First-principles data

Compound	Symmetry	Case	Theory	Remark	Result
bare Ru(0001) slab	-	C atom (bonded to H and 2 C, and to Ru of the surface; one of 2 alike) of intact adsorbed Mo(C6H6)2, adsorption density 0.99 nm⁻²	r²SCAN on r²SCAN+rVV10 geometries	partly dissociated, with a bond stretched by over 18%; at best metastable, as a reacted form is lower	ground-state Bader charge of C -0.12 e; net Bader charge of the core-ionized carbon atom, core-hole charge included -1.19 e; number of electrons gained by the adsorbate on core-hole formation from Bader analysis, which overestimates the charge transfer 0.91; range of initial-state C 1s core-level shifts among like atoms (max − min) 0.34 eV
4H-carborundum	P6₃mc	native C interstitial next to H in an interstitial position, polytype 4H, defect charge +1, C position with 4-fold Si coordination at 1.88-1.90 Å	r2SCAN meta-GGA	-	Bader atomic charge at a single C site (distance to defect centre: 0.5 Å) -1.04 e; Bader atomic charge at a single C site (distance to defect centre: 1.6 Å) -1.31 e; average partial charge from Bader analysis of 2 silicon atoms 2.0 Å away from the defect center 2.74 e; Bader atomic charge at a single Si site (distance to defect centre: 2.2 Å) 2.75 e; average partial charge from Bader analysis of 2 carbon atoms 2.3 Å away from the defect center -2.68 e; average partial charge from Bader analysis of 3 silicon atoms 2.7 Å away from the defect center 2.72 e
OH-terminated amorphous Al₂O₃ (7.2 OH nm⁻²)	-	C atom (bonded to 3 H and O) of intact adsorbed MeOH, adsorption density 0.90 nm⁻²	r²SCAN on r²SCAN+rVV10 geometries	one small patch, and a learned potential made the glass; the surface is metastable, as it has a lower form	ground-state Bader charge of C 0.34 e; net Bader charge of the core-ionized carbon atom, core-hole charge included -0.60 e; number of electrons gained by the adsorbate on core-hole formation from Bader analysis, which overestimates the charge transfer 0.12
bare Pt(111) slab	-	C atom (in C9H9O3Ru; bonded to 2 H, C and Ru; C-C 1.44 Å, C-Ru 2.20 Å) of the adsorbed product of the step Ru(dmbd)(CO)3 → C9H9O3Ru* + H* (Ru(dmbd)(CO)3 dissociates at a C-H bond of one of the diene's methyls; dmbd = 2,3-dimethylbutadiene), adsorption density 0.94 nm⁻²	r²SCAN on r²SCAN+rVV10 geometries	the program warned about the relaxation's electronic state; the product may have lower forms	ground-state Bader charge of C -0.14 e; net Bader charge of the core-ionized carbon atom, core-hole charge included -1.17 e; number of electrons gained by the adsorbate on core-hole formation from Bader analysis, which overestimates the charge transfer 0.80
monoclinic HfO₂(-111) hydroxylated to 2.3 bridged and 2.3 terminal OH groups/nm²	-	C atom (in C2H7N, which has no bond to the surface; bonded to 3 H and N; one of 2 alike) of reacted Hf(NMe2)4 (split into C6H18HfN3 (on Hf and O) and C2H7N (with H from the slab, with no bond to the surface)), adsorption density 0.76 nm⁻²	r²SCAN on r²SCAN+rVV10 geometries	other products may be lower	ground-state Bader charge of C 0.36 e; net Bader charge of the core-ionized carbon atom, core-hole charge included -0.76 e; number of electrons gained by the adsorbate on core-hole formation from Bader analysis, which overestimates the charge transfer 0.09; range of initial-state C 1s core-level shifts among like atoms (max − min) 0.26 eV
bare NiSi(010), in the setting Pnma, whose b is the shortest axis	-	C atom (bonded to 2 F and C, and to Si of the surface; one of 2 alike) of intact adsorbed hexafluorobutadiene, coverage 0.89 per nm²	r²SCAN on r²SCAN+rVV10 geometries	the thin slab distorts; the surface is metastable, as it has a lower form; at best metastable, as a reacted form is lower	ground-state Bader charge of C 0.65 e; net Bader charge of the core-ionized carbon atom, core-hole charge included 0.01 e; number of electrons gained by the adsorbate on core-hole formation from Bader analysis, which overestimates the charge transfer 0.52
Ir(111), with a quarter layer of O in fcc hollows (2×2)	-	C atom (bonded to H, 2 C and Ru; one of 7 alike) of intact adsorbed Ru(EtCp)2, coverage 0.98 per nm²	r²SCAN on r²SCAN+rVV10 geometries	partly dissociated, with a bond stretched by over 18%; the hole is probably overscreened in this small cell	net Bader charge of the core-ionized carbon atom, core-hole charge included -1.25 e; number of electrons gained by the adsorbate on core-hole formation from Bader analysis, which overestimates the charge transfer 0.51
OH-terminated amorphous SiO₂ (4.1 OH nm⁻²)	-	C atom (in C2H5Al; bonded to 3 H and C) of the adsorbed product of the step O-H* + O-AlEt2* → (O)2AlEt* + C2H6 (earlier: AlEt3 monomer binds at O-H and loses Et as C2H6), adsorption density 0.69 nm⁻²	r²SCAN on r²SCAN+rVV10 geometries	one small patch, and a learned potential made the glass; the surface is metastable, as it has a lower form; the product may have lower forms	ground-state Bader charge of C 0.05 e; net Bader charge of the core-ionized carbon atom, core-hole charge included -1.09 e; number of electrons gained by the adsorbate on core-hole formation from Bader analysis, which overestimates the charge transfer 0.07